Simulation summary

Crystal; System; Theory; O height above the topmost atoms of the clean surface [Å]; off-centre displacement of the oxygen atom [Å]; O–Rh nearest-neighbour distance [Å]; Bader charge of the oxygen atom [e]; Greatest distance moved by a host atom [Å]
one O dopant at a first-layer Rh lattice site of the Rh(110) slab; O moves off-site on relaxation; rev-vdW-DF2; 0.65; 1.79; 1.85; -0.70; 0.14